First-principles data

r2SCAN meta-GGA run on Zn3Cr [Cmcm] finished: Drude plasma frequency = 3.81 eV, rms band velocity at the Fermi level = 4.68 ×10⁵ m/s, ρ0 × λ = 17.1 ×10⁻¹⁶ Ω m², min. plasma freq. = 2.32 eV, maximum plasma energy ħω_p = 4.96 eV, resistivity scaling figure of merit ρλ for the best axis = 11.1 ×10⁻¹⁶ Ω m²
r2SCAN meta-GGA run on Au5Ag [Cmmm] finished: bare intraband plasma frequency ħω_p = 8.35 eV, −Re(ε)/Im(ε) at a wavelength of 633 nm = 7.0, solar absorptance of an opaque sample = 19 %, visible light transmittance of a 10 nm film = 63 %, bandwidth of hyperbolic dispersion = 0.00 eV, interband ε2 averaged over 800–2500 nm = 8.5
r²SCAN+rVV10 run on AlAg2Te3 [Cc] finished: N(EF) including spin-orbit coupling = 0.46 per eV per atom
r²SCAN+rVV10 run on C6H6BrCdNO3 [P-1] finished: minimum hydrogen–bromine bond distance d_min = 2.40 Å